Formula, Space group, Functional, Remark, Result
P2 Sb1 Se6 Tl1, P21, r²SCAN+rVV10, -, energy to release solid Se 0.24 eV per Se atom; relative mass loss Δm/m_0 for the first Se removal step 27.5 %
Al3 Sb1 Se4, P21/m, r²SCAN+rVV10, the crystal is unstable, energy to release solid Se 1.10 eV per Se atom
Cs1 Cu2 Nb1 Se4, Ama2, r²SCAN+rVV10, -, energy to release solid Se 0.89 eV per Se atom; relative mass loss Δm/m_0 for the first Se removal step 15.7 %
copper indium phosphorus selenide (CuInP2Se6), P-31c, r²SCAN+rVV10, the crystal is unstable, energy to release solid Se 0.09 eV per Se atom
Ba1 Se4 Te1 Th2, Pmc21, r²SCAN+rVV10, the crystal is unstable, energy to release solid Se 1.57 eV per Se atom
Rb3AsSe4, Pnma, r²SCAN+rVV10, -, energy to release solid Se 0.44 eV per Se atom; relative mass loss Δm/m_0 for the first Se removal step 12.2 %
Bi1 K2 La1 Se4, P2/m, r²SCAN+rVV10, -, energy to release solid Se 1.06 eV per Se atom; relative mass loss Δm/m_0 for the first Se removal step 10.6 %
Cs1 Se2 Y1, P63/mmc, r²SCAN+rVV10, -, energy to release solid Se 4.10 eV per Se atom; relative mass loss Δm/m_0 for the first Se removal step 41.6 %
Cs2 Se3 Zr1, Cmcm, r²SCAN+rVV10, -, energy to release solid Se 2.56 eV per Se atom; relative mass loss Δm/m_0 for the first Se removal step 6.6 %
Bi1 Cu1 Se2, Pnma, r²SCAN+rVV10, the crystal is unstable, energy to release solid Se 0.25 eV per Se atom
Cs3Y7Se12, Pnnm, r²SCAN+rVV10, the crystal is unstable, energy to release solid Se 2.74 eV per Se atom
Cu1 Lu1 Se2, P3m1, r2SCAN, the crystal is unstable, energy to release solid Se 0.35 eV per Se atom
RbCuSe, Pmma, r²SCAN+rVV10, the crystal is unstable, energy to release solid Se 0.83 eV per Se atom
enargite-type copper selenophosphate, -, r²SCAN+rVV10, -, energy to release solid Se 0.24 eV per Se atom; relative mass loss Δm/m_0 for the first Se removal step 34.3 %
NaNbSe2, R3m, r2SCAN, -, energy to release solid Se 1.91 eV per Se atom; relative mass loss Δm/m_0 for the first Se removal step 43.3 %
Li3 Pa1 Se4, P2/c, r²SCAN+rVV10, -, energy to release solid Se 1.39 eV per Se atom; relative mass loss Δm/m_0 for the first Se removal step 7.0 %